First-principles data

MgAl2O4 spinel [Fd-3m], Mo substituting for Mg, 1 in 8; LDA (remark: doubtful: it includes the strain energy of another functional's geometry); energy of substitution 8.47 eV
La3Pd4Zn4 [C2/m], platinum replacing palladium (next to 3 La and 6 Zn), 1/12 substitution; r2SCAN+SOC (remark: doubtful: it includes the strain energy of another functional's geometry); energy of substitution -0.52 eV
YCuO3 [Pnma], Ba substituting for Y, 1 in 8; r2SCAN+D3(BJ)-ATM (remark: doubtful: it includes the strain energy of another functional's geometry); energy of substitution 5.28 eV
RuSn2 [I4/mcm], osmium replacing ruthenium, 1/8 substitution; r2SCAN+SOC (remark: doubtful: it includes the strain energy of another functional's geometry); energy of substitution 0.87 eV
Pb5SnTe6 [P2/m], Se substituting for Te (site 2 of 4), 1 in 12; PBEsol; energy of substitution -0.22 eV
Ga5Al3N4P4 [R3m], arsenic replacing nitrogen (site 2 of 4), 1/12 substitution; SCAN+rVV10 (remark: doubtful: it includes the strain energy of another functional's geometry); energy of substitution 0.43 eV
Cu3GaAl2Se6 [C2], tin replacing aluminum (site 1 of 3), 1/8 substitution; HSE06 (remark: doubtful: it includes the strain energy of another functional's geometry); energy of substitution 2.66 eV
Ir4InSe8 [I-4m2], Ru substituting for Ir, 1 in 8; OFR2 (remark: doubtful: it includes the strain energy of another functional's geometry); energy of substitution 0.23 eV
Sr2CaTaO6 [P21/c], Ba substituting for Ca, 1 in 4; SevenNet-l3i5 (machine-learned potential); energy of substitution 1.53 eV
CdHgS2 [I-42d], indium replacing cadmium, 1/8 substitution; r2SCAN; energy of substitution 0.44 eV
Ba3SiCl2 [Immm], selenium replacing chlorine, 1/10 substitution; HSE06 (remark: doubtful: it includes the strain energy of another functional's geometry); energy of substitution 0.21 eV
Ag5In [R3m], magnesium replacing indium, 1/4 substitution; OFR2 (remark: doubtful: it includes the strain energy of another functional's geometry); energy of substitution -0.62 eV
Pd2Au2Al [I4/mmm], tin replacing aluminum, 1/5 substitution; SevenNet-0 (machine-learned potential); energy of substitution 1.35 eV
Ti3Ta2Al2C3 [R3m], tin replacing aluminum (next to 6 Al, 3 Ta and 3 Ti), 1/8 substitution; PBEsol; energy of substitution -0.02 eV
Pt7Cu [Fm-3m], aluminum replacing copper, 1/4 substitution; HSE06 (remark: doubtful); energy of substitution -2.68 eV
Ag2HgSnS2Te2 [Fmm2], Au substituting for Ag, 1 in 8; r2SCAN+rVV10; energy of substitution 0.36 eV